* CrTi2HfN4 (space group No. 65): PET-OMat-S (machine-learned potential) shear modulus (Hill average) 141.4 GPa, Young's modulus (Hill average) 359.9 GPa, Poisson's ratio (Hill average) 0.273, longitudinal speed of sound in a polycrystal 7.521 km/s, transverse speed of sound in a polycrystal 4.204 km/s, elastic Debye temperature 648.5 K
* C16H6Cl2N4 (space group P21/c), at 4 GPa: rVV10 hole mass (harmonic mean over directions) 1.774 m_e
* AgInGa5 (space group No. 123), -2.4% biaxial strain in the (110) plane: DFT (r2SCAN) density of states within about 0.2 eV of the Fermi level 0.384 states/eV per atom, energy relative to the unstrained cell 2.138 meV/atom, mean in-plane stress, positive in tension -0.735 GPa
* CuPtI6 (space group C2/m): rev-vdW-DF2 formation energy -0.43 eV/atom
* AgSbH6 (space group P4/mmm), P4/mmm order with 33% unlike pairs: PET-OMat-S (machine-learned potential) volume 13.4 Å³/atom
* In2B2Sb3As (space group No. 156): r2SCAN+rVV10 formation energy 0.27 eV/atom
* ZrPd5In (space group No. 123): MACE-MPA-0 (machine-learned potential) (remark: without LO-TO splitting) highest zone-center phonon 195 cm-1
* Au2CdGeS4 (space group Pmn21): DFT (r2SCAN) electron effective mass 0.49 m_e
* C18H10S4 (space group No. 2): HISS calculated band gap 1.54 eV
* Rb2CuVCl6 (space group P-3m1): DFT-PBEsol density of states within about 0.2 eV of the Fermi level 0.636 states/eV per atom, spin polarisation near the Fermi level 99.36 %, largest spin moment on one atom 1.867 μB
* MgZn3Te4 (space group P-43m): PET-MAD-S 1.6+D3(BJ) (machine-learned potential) volume 29.2 Å³/atom
* CdGaAlSe2TeS (space group No. 1): PET-OMAD-S+D3(BJ) (machine-learned potential) (remark: without LO-TO splitting) highest zone-center phonon 435 cm-1